Simulation summary

Formula  System  Theory  Remark  Result
amorphous In-Zn oxide (In:Zn = 5:1)  In atom (bonded to 6 O at 2.06 to 2.30 Å), defect-free, quenched sample 6  LAK on r2SCAN geometries  such values missed their lab check, which had only other elements; a learned potential made the glass  quadrupole coupling C_Q of ¹¹⁵In -142 MHz
amorphous In-Zn oxide (In:Zn = 2:1)  In atom (bonded to 6 O; 3.89 Å from the defect) at an O vacancy holding two H (charge 0; as two H on metals; the missing O was bonded to 4 In; nearest metals In at 2.1 Å, In at 2.3 Å, In at 2.4 Å, In at 2.8 Å and Zn at 3.7 Å)  r2SCAN  such values missed their lab check, which had only other elements; a learned potential made the glass  quadrupole coupling C_Q of ¹¹⁵In 91 MHz; field-gradient asymmetry η 0.74
a-In-Ga-O (cation ratio In:Ga = 2:1)  In atom (bonded to 6 O; 3.78 Å from the defect) at interstitial H (charge -1; as H on metal; nearest metals In at 1.8 Å, In at 1.9 Å, In at 2.9 Å, In at 3.0 Å and Ga at 3.7 Å)  HSE06 on r2SCAN geometries  such values missed their lab check, which had only other elements; a learned potential made the glass; usually not the lowest form at this charge  quadrupole coupling C_Q of ¹¹⁵In -156 MHz
amorphous indium gallium zinc oxide with an atomic ratio of In:Ga:Zn = 3:2:1  In atom (bonded to 6 O; 3.53 Å from the defect) at an O vacancy holding two H (charge 0; as two H on metals; the missing O was bonded to 1 In and 2 Ga; nearest metals Ga at 2.1 Å, In at 2.1 Å, Ga at 2.4 Å, Ga at 3.2 Å and In at 3.7 Å)  HSE06 on r2SCAN geometries  such values missed their lab check, which had only other elements; a learned potential made the glass; the sign means little, as η is near 1  quadrupole coupling C_Q of ¹¹⁵In -128 MHz